hydroxylated rutile SnO2(110), with 4.7 terminal OH and 4.7 bridging OH per nm², ordered monolayer of the aminosilane C12H29NSi (O-H* + R-SiMe2(NMe2) → O-SiMe2R* + HNMe2, R = octyl) by optB88-vdW on rev-vdW-DF2 geometries (remark: this kind of calculation missed its lab check; sensitive to the slab's thickness) -> packing density with the lower energy per molecule (2.33 vs. 3.11) 2.33 molecules/nm²
4H-silicon carbide, defect pair of a substitutional F impurity at the C site and a substitutional vanadium impurity at the Si site, 4H polytype, charge +3, spin 1/2, on the quasi-cubic site of C and the quasi-cubic site of Si, about C1 symmetry, nucleus: Si with 4 C at 1.86 to 1.90 Å, 3.23 Å from the atom with the most spin by HSE06 hybrid DFT (remark: the isotropic part lacks core polarization) -> weakest principal silicon-29 hyperfine coupling -9.22 MHz, middle principal silicon-29 HFC value by magnitude -9.71 MHz, ²⁹Si principal hyperfine coupling constant of largest magnitude -11.6 MHz